## an extra Rh atom in amorphous Ga2O3, charge +2, Fermi level at mid-gap, mean over cells' lowest sites
PBEsol on r2SCAN geometries results
remark: not checked against measurements; a learned potential made the glass
solution energy with bulk rhodium as the reference state: 0.75 eV
solution energy relative to a free Rh atom: -5.92 eV

## diffusion of the pair of substitutional Pd and a vacancy on Al sites along the Σ5 (210)[001] symmetric tilt grain boundary in L12 Al3Sc
r²SCAN results
remark: not checked against measurements
migration energy barrier in the [001] direction: 1.31 eV
migration energy barrier in the [1-20] direction: 2.09 eV
lowest-direction migration energy relative to bulk: -0.05 eV
migration barrier in the easiest direction minus the bulk's, plus the segregation energy: -1.83 eV